Computed values

crystal & space group & system & functional & remark & solute–vacancy binding energy (positive = attractive) [eV] \\
\hline
NbSi2 & P6222 & Pd migration by the vacancy mechanism, on Nb's site, paired with a vacancy of Nb & optB86b-vdW on r²SCAN geometries & not checked against measurements & 0.23 \\
ScAl & Pm-3m & Sb migration by the vacancy mechanism, on Al's site, paired with a vacancy of Al & RPBE on r²SCAN geometries & not checked against measurements & 0.34 \\
TaN & P-6m2 & In migration by the vacancy mechanism, on N's site, paired with a vacancy of N & optB86b-vdW on r²SCAN geometries & not checked against measurements; may not be converged with the cell's size; a structure wasn't relaxed in its final electronic state & 0.90 \\
orthorhombic NiSi & Pnma & vacancy-mediated migration of Bi, at a Si lattice site with a paired Si vacancy, cell axes ordered b < a < c & RPBE on r²SCAN geometries & not checked against measurements & 0.67 \\
tetragonal AlTiN$_2$ & I4$_1$/amd & vacancy-mediated migration of Be, ordered alloy, substitutional on the N site, paired with a N vacancy & RPBE on r²SCAN geometries & not checked against measurements & 0.50 \\
tetragonal MoSi$_2$ & I4/mmm & vacancy-mediated migration of vanadium, Mo-site substitutional–vacancy pair, vacancy also on the Mo site & RPBE on r²SCAN geometries & not checked against measurements; may not be converged with the cell's size & 0.01 \\
orthorhombic TiSi & Pnma & vacancy-mediated migration of Mo, on the Ti site, paired with a V_Ti, axes b < c < a & RPBE on r²SCAN geometries & not checked against measurements & 0.25 \\
tetragonal TaTiN$_2$ & I4$_1$/amd & vacancy-mediated migration of Fe, ordered alloy, substitutional on the N site, paired with a N vacancy & r²SCAN & not checked against measurements & 0.05 \\
cubic TaC & Fm$\bar{3}$m & vacancy-mediated migration of Sc, Ta-site substitutional–vacancy pair, vacancy also on the Ta site & r²SCAN & not checked against measurements & -0.10 \\
Ni2Si & Pnma & Ge migration by the vacancy mechanism, on Ni's site, paired with a vacancy of Ni, axes b < a < c & optB86b-vdW on r²SCAN geometries & not checked against measurements & 0.30 \\
NbAl3 & I4/mmm & Ni migration by the vacancy mechanism, on Al's site, paired with a vacancy of Al & PBEsol on r²SCAN geometries & not checked against measurements & -0.21 \\
orthorhombic RhSi & Pnma & vacancy-mediated migration of Ir, at a Rh lattice site with a paired Rh vacancy, cell axes ordered b < a < c & optB86b-vdW on r²SCAN geometries & not checked against measurements & 0.14 \\
hexagonal TiB$_2$ & P6/mmm & vacancy-mediated migration of Hf, Ti-site substitutional–vacancy pair, vacancy also on the Ti site & r²SCAN & not checked against measurements; may not be converged with the cell's size & 0.04 \\
cubic TiRu & Pm$\bar{3}$m & vacancy-mediated migration of Zr, initial configuration Zr on Ru site plus V(Ru), ground-state pair has Zr shifted to the Ti site & RPBE on r²SCAN geometries & not checked against measurements; a structure wasn't relaxed in its final electronic state; may not be converged with the cell's size; the host rearranges differently round the pair and the lone vacancy & 0.65 \\
ZrB2 & P6/mmm & Y migration by the vacancy mechanism, on Zr's site, paired with a vacancy of Zr & RPBE on r²SCAN geometries & not checked against measurements; may not be converged with the cell's size & -0.15 \\
hexagonal TaB$_2$ & P6/mmm & vacancy-mediated migration of Ca, Ta-site substitutional–vacancy pair, vacancy also on the Ta site & r²SCAN & not checked against measurements; the ideal crystal is unstable in this method & 0.01 \\